DFT results

ZrO2 with the monoclinic P21/c structure and dual cation substitution by Ca (6.25%) and Ta (12.5%), zero external stress, random alloy modelled by one Zr26Ta4Ca2O64 SQS; r2SCAN meta-GGA (remark: not checked against measurements); energy relative to the polar Pca21 phase: -60.8 meV per formula unit
tetragonal (P42/nmc) Hf0.5Zr0.5O2 with Si on 6.25% of the cation sites and uncompensated vacancies on 1.56% of the O sites, stress-free, one quasi-random Hf15Zr15Si2O63 cell; DFT (PBEsol) (remark: the same calculation in r2SCAN+rVV10 missed its lab check; the tetragonal cell is distorted, and is tetragonal only on average); energy relative to the polar Pca21 phase: -8.8 meV per formula unit
Ge+Sn co-substituted ZrO2 with the tetragonal P42/nmc structure (cation-site fractions: 6.25% Ge, 6.25% Sn), zero external stress, random alloy modelled by one Zr28Ge2Sn2O64 SQS; DFT-LDA (remark: the same calculation in r2SCAN+rVV10 missed its lab check); energy relative to the polar Pca21 phase: -32.2 meV per formula unit
Ba+Nb co-substituted ZrO2 with the tetragonal P42/nmc structure (cation-site fractions: 6.25% Ba, 12.5% Nb), zero external stress, random alloy modelled by one Zr26Nb4Ba2O64 SQS; HSE06 on r²SCAN+rVV10 geometries (remark: the same calculation in r2SCAN+rVV10 missed its lab check; the tetragonal cell is distorted, and is tetragonal only on average); energy relative to the polar Pca21 phase: -20.5 meV per formula unit
Hf0.5Zr0.5O2 with the monoclinic P21/c structure and dual cation substitution by Sr (6.25%) and Ta (12.5%), zero external stress, random alloy modelled by one Hf13Zr13Ta4Sr2O64 SQS; r²SCAN+rVV10 (remark: not checked against measurements); energy relative to the polar Pca21 phase: -48.5 meV per formula unit
antipolar orthorhombic Pbca Hf0.5Zr0.5O2 with a holmium cation fraction of 6.25% and a compensating oxygen-vacancy concentration of 1.56% of O sites, zero external stress, random alloy modelled by one Hf15Zr15Ho2O63 SQS; DFT (PBEsol) (remark: not checked against measurements); energy relative to the polar Pca21 phase: -10.2 meV per formula unit
monoclinic-phase Hf0.5Zr0.5O2 (P21/c) with 1.56% of anion sites occupied by S, zero external stress, random alloy modelled by one Hf16Zr16O63S SQS; HSE06 on r²SCAN+rVV10 geometries (remark: not checked against measurements); energy relative to the polar Pca21 phase: -64.5 meV per formula unit
HfO2 with the monoclinic P21/c structure and dual cation substitution by Si (6.25%) and Ce (6.25%), zero external stress, random alloy modelled by one Hf28Si2Ce2O64 SQS; DFT (PBEsol) (remark: not checked against measurements); energy relative to the polar Pca21 phase: -49.6 meV per formula unit
P42/nmc tetragonal Hf0.75Zr0.25O2, Gd on 6.25% of cation sites, compensating O vacancies on 1.56% of O sites, zero external stress, random alloy modelled by one Hf23Zr7Gd2O63 SQS; DFT-LDA (remark: the same calculation in r2SCAN+rVV10 missed its lab check); energy relative to the polar Pca21 phase: 13.2 meV per formula unit
La+W co-substituted ZrO2 with the tetragonal P42/nmc structure (cation-site fractions: 12.5% La, 6.25% W), zero external stress, random alloy modelled by one Zr26La4W2O64 SQS; DFT-LDA (remark: the same calculation in r2SCAN+rVV10 missed its lab check; the tetragonal cell is distorted, and is tetragonal only on average); energy relative to the polar Pca21 phase: -45.9 meV per formula unit
Hf0.5Zr0.5O2:Pr (6.25 cat%) in the monoclinic P21/c phase with compensating V_O on 1.56% of sites, zero external stress, random alloy modelled by one Hf15Zr15Pr2O63 SQS; HSE06 on r²SCAN+rVV10 geometries (remark: not checked against measurements); energy relative to the polar Pca21 phase: -43.1 meV per formula unit
vacancy-compensated P42/nmc HfO2 with 6.25 cation% Sr and 3.12% of the O sites empty (dopants filling adjacent cation layers in sequence, layer normal along c of the polar phase), Hf30Sr2O62 supercell, zero stress; DFT (PBEsol) (remark: the same calculation in r2SCAN+rVV10 missed its lab check; the tetragonal cell is distorted, and is tetragonal only on average); energy relative to the polar Pca21 phase: 8.2 meV per formula unit
monoclinic (P21/c) HfO2 with Al on 12.5% and Si on 6.25% of cation sites and compensating vacancies on 3.12% of O sites, zero external stress, random alloy modelled by one Hf26Al4Si2O62 SQS; DFT-LDA (remark: not checked against measurements); energy relative to the polar Pca21 phase: -76.6 meV per formula unit
Sc-W co-doped Pbcn ZrO2 (12.5 cat.% Sc, 6.25 cat.% W), zero external stress, random alloy modelled by one Zr26Sc4W2O64 SQS; r²SCAN+rVV10 (remark: not checked against measurements); energy relative to the polar Pca21 phase: 64.1 meV per formula unit
monoclinic HfO2 (P21/c) with Sr on 3.12% of its metal sites, 1.56% of its O sites vacant as charge compensation and an extra 1.56% vacant without it, zero external stress, random alloy modelled by one Hf31SrO62 SQS; r²SCAN+rVV10 (remark: not checked against measurements); energy relative to the polar Pca21 phase: -27.6 meV per formula unit
antipolar orthorhombic (Pbca) HfO2 with Gd on 6.25% of the cation sites and F on 3.12% of the anion sites, stress-free, one quasi-random Hf30Gd2O62F2 cell; DFT-LDA (remark: not checked against measurements); energy relative to the polar Pca21 phase: -15.8 meV per formula unit
non-polar orthorhombic (Pbcn) Hf0.5Zr0.5O2 with Sr on 3.12% of the cation sites and Ta on 6.25% of the cation sites, stress-free, one quasi-random Zr15Hf14Ta2SrO64 cell; r²SCAN+rVV10 (remark: not checked against measurements); energy relative to the polar Pca21 phase: 79.7 meV per formula unit
tetragonal (P42/nmc) Hf0.5Zr0.5O2 with Al on 6.25% of the cation sites and F on 3.12% of the anion sites, stress-free, one quasi-random Hf15Zr15Al2O62F2 cell; DFT-LDA (remark: the same calculation in r2SCAN+rVV10 missed its lab check); energy relative to the polar Pca21 phase: 13.1 meV per formula unit
ZrO2:La,Cl (antipolar Pbca, La = 6.25% of cations, Cl = 3.12% of anions), zero external stress, random alloy modelled by one Zr30La2O62Cl2 SQS; r2SCAN meta-GGA (remark: not checked against measurements); energy relative to the polar Pca21 phase: -10.7 meV per formula unit
antipolar orthorhombic (Pbca) ZrO2 where Sc occupies 6.25% of the cation sites and the O sublattice has 1.56% compensating and 3.12% uncompensated vacancies, zero external stress, random alloy modelled by one Zr30Sc2O61 SQS; DFT-LDA (remark: not checked against measurements); energy relative to the polar Pca21 phase: -11.7 meV per formula unit
antipolar orthorhombic (Pbca) Hf0.25Zr0.75O2 with Y on 6.25% of the cation sites and compensating vacancies on 1.56% of the O sites, stress-free, one quasi-random Zr23Hf7Y2O63 cell; DFT (PBEsol) (remark: not checked against measurements); energy relative to the polar Pca21 phase: -8.6 meV per formula unit
antipolar orthorhombic Pbca Hf0.5Zr0.5O2 with a europium cation fraction of 18.8% and a compensating oxygen-vacancy concentration of 4.69% of O sites, zero external stress, random alloy modelled by one Hf13Zr13Eu6O61 SQS; DFT (PBEsol) (remark: not checked against measurements; the polar phase is strongly distorted; a more distorted form of the stress-free polar phase is lower; the antipolar phase is strongly distorted; a more distorted form of the stress-free antipolar phase is lower); energy relative to the polar Pca21 phase: -17.7 meV per formula unit
aluminum- and hydrogen-doped HfO2 in the nonpolar Pbcn o-phase (6.25% of cation sites and 3.12% of anion sites, respectively), zero external stress, random alloy modelled by one Hf30Al2O62H2 SQS; DFT-LDA (remark: not checked against measurements); energy relative to the polar Pca21 phase: 113.4 meV per formula unit
barium and niobium co-doped HfO2, antipolar orthorhombic phase (Pbca), at 3.12% and 6.25% of cation sites, respectively, zero external stress, random alloy modelled by one Hf29Nb2BaO64 SQS; r²SCAN+rVV10 (remark: not checked against measurements); energy relative to the polar Pca21 phase: -20.7 meV per formula unit